First-principles data

[HSE06 hybrid DFT] AgAuZnSiTe4 (space group I-4): harmonic average of the effective mass of holes over crystal directions = 0.170 mₑ, Au2ZnSiTe4–Ag2ZnSiTe4 mixing energy (I-42m endmembers as reference) = 0.836 meV atom⁻¹